DFT results

According to PBEsol, Al5PtCo4(110) (P4/mmm) (film thickness 5.9 Å) has a calculated band-gap energy of 0.0 eV.

According to LDA, a neutral Pd vacancy (VPd) (site 1 of 5) in AgPd12Y3 (P4/mmm) (supercell size: 32 atoms, reference: pure elements) (remark: doubtful: it includes the strain energy of another functional's geometry) has a defect formation energy of 2.0 eV.

According to HSE06@PBE, a neutral Se vacancy in alpha-Bi2SeO5 (Aem2) (32-atom cell) has a calculated E_LUMO − E_HOMO of 1.948 eV.

At the GAM level, Zr3HfS6Se2 (P2/m) (remark: doubtful) shows a ⟨ε_∞⟩ of 9.361 and a directionally averaged long-wavelength refractive index of 3.060.

According to r2SCAN, a (110)-oriented film of Ru2WSi (thickness ≈ 8 Å, indices referred to the ordered cell, Ni substituted for the outermost Ru) has a work function φ of 4.4 eV.

According to r2SCAN, a neutral Zr vacancy (VZr) (3-fold site) in Zr3C2S (P63/mmc) (48-atom simulation cell) has a mean outward relaxation of the nearest neighbours around the defect of 0.119 Å and a displacement d_max of the most displaced host atom of 0.120 Å.

At the r2SCAN level, PbAlPd (F-43m) shows a V/N of 21 A^3/atom.

At the MACE-MPA-0 (machine-learned potential) level, Y2TiMnGa2B (Cm) shows a polycrystalline shear wave velocity of 2.383 km s⁻¹ and a Θ_D (elastic) of 297.5 K.